First-principles data

Ag₃AsO₄ (P-43n, #218), Hg replacing Ag (HgAg), doped with 8.33% mercury; r2SCAN; density of states within about 0.4 eV of the Fermi level 0.065 states/eV per atom
HfMn₂P₂ (I4/mmm, #139); r2SCAN+rVV10 (remark: doubtful: it includes the strain energy of another functional's geometry); energy of formation -0.74 eV per atom
MgZr₃Pt₂PdAl₂ (Amm2, #38); LDA (remark: doubtful: it includes the strain energy of another functional's geometry); energy of formation -0.87 eV per atom
TlCu3Se2, (100) film, about 14 Å thick; HSE12s; calculated band gap 0.78 eV
Pd₂Ga₂Al, (10-10)-cut slab, film thickness ~11 Å, plane indexed on the ordered lattice, Tl replacing the outermost Ga atoms; HSEsol; density of states within about 0.2 eV of the Fermi level 0.318 states/eV per atom
CdZnGeO₄ (I2₁2₁2₁, #24), neutral Ge self-interstitial (Geᵢ), 28-atom cell, μ_i = μ_i(pure element); PBEsol; defect formation energy 2.83 eV
SnZnGe₂O₆ (C2/c, #15); rev-vdW-DF2 (remark: doubtful: it includes the strain energy of another functional's geometry); energy of formation -1.56 eV per atom
InGaAl₃N₅ (Cm, #8), Si replacing Al (SiAl) (site 2 of 3), 1 in every 9 substituted; LDA (remark: doubtful: it includes the strain energy of another functional's geometry); substitution energy 1.79 eV